HSE06 at r2SCAN's lattice gives a complex of Mg replacing Zr and N replacing O in monoclinic ZrO2 (charge state +2, 3-fold coordinated O site, C1 symmetry) a bond length N-O (the shortest at the defect) of 1.302 Å. DFT-HSE06 predicts that a neighbouring Hf_W + O_Se defect pair in a free-standing 2H-WSe2 monolayer (remark: not checked against measurements) has a formation energy when neutral (from hcp Hf, O2 gas, bcc W and solid Se) of -2.67 eV.